DFT results

Y2O3(111) (bixbyite, fluorinated, bridging F at 3.1 nm⁻²), surface Y atom (bonded to 5 O, and to Cl of the adsorbate; 1.5 Å below the adsorbate-free surface's top heavy atom) beside reacted SiMe3Cl (split into C3H9Si (on O) and Cl (on Y)), surface coverage 0.52 nm⁻² | r2SCAN ΔSCF on r2SCAN+rVV10 geometries (remark: its lab check passed, but had no case like this; other products may be lower; less sure for a transition metal in a compound) | core-level Y 3d5/2 binding-energy shift (relative to the substrate's own line): 0.20 eV | initial-state part of the Y 3d5/2 shift (relative to the substrate's own line): 0.20 eV | final-state (screening) part of the Y 3d5/2 shift (relative to the substrate's own line): 0.00 eV